## Sr2LaInO (P4/mmm)
r2SCAN+rVV10 results
absorption of a small sphere in water (400 to 700 nm): 24 μm²/μm³
absorption of a small sphere in water (700 to 1350 nm): 5.5 μm²/μm³

## AlH₆Nd (R-3m)
r²SCAN results
shear modulus: 53.8 GPa
Young's modulus: 130 GPa
Poisson ratio: 0.21
density: 3.99 g/cm³
hydrostatic bulk modulus: 72.6 GPa
universal anisotropy index: 0.89